First-principles data

Formula & System & Theory & Remark & Result \\
\hline
amorphous B60C40 at 1.830 g/cm³ & - & r²SCAN+rVV10 & a learned potential made the glass & Cahill-Pohl minimum thermal conductivity at 300 K 1.7 W/m-K; Cahill–Pohl κ$_{min}$(T → ∞) 2.9 W/m-K; speed of sound (longitudinal) 11.0 km s⁻¹; shear-wave velocity V$_{S}$ 6.62 km s⁻¹ \\
a-La$_{16.3}$Sr$_{14.3}$Zr$_{6.9}$Hf$_{3.3}$O$_{59.2}$ & - & r²SCAN+rVV10 & a learned potential made the glass & ε$_{∞}$ 3.93; static dielectric constant (electronic + ionic) 21.0 \\
amorphous Ni66B15P11Si8 & - & r²SCAN & a learned potential made the glass; this method failed its lab check & thermal conductivity κ at 100 K 2.10 W/m-K; thermal conductivity κ at 150 K 3.02 W/m-K; thermal conductivity κ at 200 K 3.87 W/m-K; thermal conductivity κ at 250 K 4.70 W/m-K; thermal conductivity κ at 400 K 7.12 W/m-K; thermal conductivity κ at 500 K 8.74 W/m-K \\
a-AsSbSe (atomic ratio As:Sb:Se = 27:23:50) & - & r²SCAN+rVV10 & a learned potential made the glass; this method failed its lab check; its conductivities tend to be low & thermal conductivity (Allen-Feldman, 600 K) 0.164 W/m-K \\
a-ZrO$_{2}$ & Re$_\text{Zr}$, site-to-site average & HSE06 & this method missed its lab check; a learned potential made the glass & vertical CTL (0 → -1) vs. VBM 5.16 eV; vertical trap depth below the conduction band edge for q = 0 → -1 0.10 eV; vertical CTL (-1 → 0) vs. VBM 2.73 eV; vertical trap depth below the conduction band edge for q = -1 → 0 2.47 eV \\
a-Al$_{2}$HfO$_{5}$ & La$_\text{Hf}$, site-to-site average & HSE06 & this method missed its lab check; a learned potential made the glass; only 1 of 6 sites gave a value & vertical CTL (-1 → 0) vs. VBM 0.05 eV; vertical trap depth below the conduction band edge for q = -1 → 0 5.46 eV \\
amorphous Sn80Zr14Ge6 oxide & - & r²SCAN+rVV10 & a learned potential made the glass & phonon heat capacity C$_{v}$(100 K) in the harmonic approximation 0.158 J/g·K; phonon heat capacity C$_{v}$(150 K) in the harmonic approximation 0.239 J/g·K; phonon heat capacity C$_{v}$(200 K) in the harmonic approximation 0.304 J/g·K; phonon heat capacity C$_{v}$(250 K) in the harmonic approximation 0.352 J/g·K; phonon heat capacity C$_{v}$(300 K) in the harmonic approximation 0.388 J/g·K; phonon heat capacity C$_{v}$(400 K) in the harmonic approximation 0.434 J/g·K \\
amorphous Y37Si33Al30 oxynitride with 15% N & - & r²SCAN+rVV10 & a learned potential made the glass & ε$_{∞}$ 3.32; static dielectric constant (electronic + ionic) 12.0 \\
(SiO2)0.494(CaO)0.301(B2O3)0.114(Al2O3)0.09 glass & - & r²SCAN+rVV10 & a learned potential made the glass & mean Born effective charge of aluminum 2.71 e; mean Born effective charge of boron 2.14 e; mean Born effective charge of calcium 2.35 e; mean Born effective charge of oxygen -1.69 e; mean Born effective charge of silicon 3.11 e \\
a-InGaZnO$_{4}$ & Ta$_\text{In}$, site-to-site average & r²SCAN & the same calculation in HSE06 failed its lab check; a learned potential made the glass & charge-state transition level (+2/0) referenced to the VBM 2.08 eV \\
a-In$_{32.3}$W$_{4.8}$O$_{62.9}$ & - & r²SCAN+rVV10 & a learned potential made the glass; this method failed its lab check; its conductivities tend to be low & thermal conductivity (Allen-Feldman, 600 K) 0.839 W/m-K \\
a-Hf$_{20.5}$Al$_{5.5}$Zr$_{5.5}$Si$_{2.7}$O$_{65.8}$ & - & r²SCAN+rVV10 & a learned potential made the glass & material density 7.52 g/cc \\
a-La$_{12.2}$Zr$_{11}$Mg$_{8}$Hf$_{6.8}$O$_{62}$ & - & r²SCAN+rVV10 & a learned potential made the glass & phonon heat capacity C$_{v}$(500 K) in the harmonic approximation 0.445 J/g·K; phonon heat capacity C$_{v}$(600 K) in the harmonic approximation 0.457 J/g·K \\
a-In$_{31.4}$Al$_{4.3}$Sn$_{3.5}$O$_{60.7}$ & - & r²SCAN+rVV10 & a learned potential made the glass; this method failed its lab check; its conductivities tend to be low & κ$_{AF}$(300 K) 0.767 W/m-K; thermal diffusivity a (T = 300 K) 0.311 mm²/s \\
MoCuAl metallic glass (atomic ratio Mo:Cu:Al = 61:23:16) & - & r²SCAN & a learned potential made the glass; some cells are partly ordered; this method failed its lab check & thermal conductivity at 300 K 5.74 W/m-K; 300 K electronic heat conductivity λ$_{e}$ 5.04 W/m-K; vibrational thermal conductivity κ$_{vib}$ (300 K) 0.71 W/m-K \\
a-Zn$_{15.4}$In$_{10.3}$Sn$_{9.4}$Mg$_{7.7}$O$_{57.3}$ & - & r²SCAN+rVV10 & a learned potential made the glass & phonon heat capacity C$_{v}$(100 K) in the harmonic approximation 0.193 J/g·K; phonon heat capacity C$_{v}$(150 K) in the harmonic approximation 0.284 J/g·K; phonon heat capacity C$_{v}$(200 K) in the harmonic approximation 0.355 J/g·K; phonon heat capacity C$_{v}$(250 K) in the harmonic approximation 0.406 J/g·K; phonon heat capacity C$_{v}$(300 K) in the harmonic approximation 0.443 J/g·K; phonon heat capacity C$_{v}$(400 K) in the harmonic approximation 0.488 J/g·K \\